Simulation summary

tantalum monoboride, slab cut parallel to the (001) plane, thickness ≈ 8 Å, Nb substituted for the outermost Ta
functional: RPBE
work function: 3.3 eV